LAK on r2SCAN geometries run on amorphous GaZnO_x (Ga/Zn = 1/2), Zn atom (bonded to 5 O; 3.90 Å from the defect) at an O vacancy holding one H (charge +1; as H on metal; the missing O was bonded to 1 Ga and 3 Zn; nearest metals Ga at 1.7 Å, Zn at 2.2 Å, Zn at 2.3 Å, Zn at 2.6 Å and Zn at 3.4 Å) (remark: such values missed their lab check; a learned potential made the glass) finished: ⁶⁷Zn quadrupolar coupling constant C_Q = -23.9 MHz
LAK on r2SCAN geometries run on amorphous In-Zn oxide (In:Zn = 1:2), Zn atom (bonded to 4 O; 3.78 Å from the defect) at interstitial H (charge -1; as a hydroxyl; nearest metals Zn at 2.5 Å, Zn at 2.6 Å, Zn at 2.6 Å, In at 2.7 Å and In at 2.7 Å) (remark: such values missed their lab check; a learned potential made the glass; it may ionize in a larger cell; metals trap two of the electrons, and in HSE06 such forms are almost never as stable as charge +1; includes a lasting rearrangement of the glass) finished: ⁶⁷Zn quadrupolar coupling constant C_Q = -14.6 MHz
LAK on r2SCAN geometries run on amorphous GaZnO_x (Ga/Zn = 1/5), Zn atom (bonded to 4 O; 3.60 Å from the defect) at interstitial H (charge +1; as a hydroxyl; nearest metals Zn at 2.4 Å, Zn at 2.6 Å, Zn at 3.1 Å, Ga at 3.1 Å and Zn at 3.1 Å) (remark: such values missed their lab check; a learned potential made the glass) finished: ⁶⁷Zn quadrupolar coupling constant C_Q = 16.1 MHz
LAK on r2SCAN geometries run on amorphous InZnO_x (In/Zn = 1/5), Zn atom (bonded to 4 O; 2.72 Å from the defect) at interstitial H (charge -1; as H on metal; nearest metals Zn at 1.7 Å, Zn at 1.8 Å, Zn at 2.2 Å, Zn at 2.7 Å and Zn at 2.7 Å) (remark: such values missed their lab check; a learned potential made the glass; usually not the lowest form at this charge) finished: ⁶⁷Zn quadrupolar coupling constant C_Q = 45.4 MHz
r²SCAN run on amorphous Ga-Zn oxide (Ga:Zn = 1:1), Zn atom (bonded to 4 O and 1 H; to 5 O without the defect; 1.69 Å from the defect) at interstitial H (charge -1; as H on metal; nearest metals Zn at 1.7 Å, Zn at 1.7 Å, Ga at 3.1 Å, Ga at 3.2 Å and Ga at 3.4 Å) (remark: such values missed their lab check; a learned potential made the glass; usually not the lowest form at this charge) finished: ⁶⁷Zn quadrupolar coupling constant C_Q = 22.8 MHz, asymmetry parameter of the nuclear quadrupole interaction = 0.44
LAK on r2SCAN geometries run on amorphous InGaZnO4, Zn atom (bonded to 4 O; 3.68 Å from the defect) at interstitial H (charge -1; as a hydroxyl; nearest metals Ga at 2.6 Å, Ga at 2.7 Å, In at 2.9 Å, Ga at 3.0 Å and Ga at 3.4 Å) (remark: such values missed their lab check; a learned potential made the glass; metals trap two of the electrons, and in HSE06 such forms are almost never as stable as charge +1; includes a lasting rearrangement of the glass) finished: ⁶⁷Zn quadrupolar coupling constant C_Q = -11.0 MHz
LAK on r2SCAN geometries run on amorphous multicomponent oxide with In, Ga and Zn cations in a mole ratio of 2:1:3, Zn atom (bonded to 4 O and 1 H; to 5 O without the defect; 2.17 Å from the defect) at interstitial H (charge -1; as H on metal; nearest metals Zn at 1.9 Å, In at 1.9 Å, Zn at 2.1 Å, Zn at 2.2 Å and In at 3.4 Å) (remark: such values missed their lab check; a learned potential made the glass; usually not the lowest form at this charge; includes a lasting rearrangement of the glass) finished: ⁶⁷Zn quadrupolar coupling constant C_Q = -18.2 MHz
LAK on r2SCAN geometries run on amorphous InZnO_x (In/Zn = 1/1), Zn atom (bonded to 4 O at 1.99 to 2.05 Å), pristine, quenched model 7 (remark: such values missed their lab check; a learned potential made the glass) finished: ⁶⁷Zn quadrupolar coupling constant C_Q = -15.8 MHz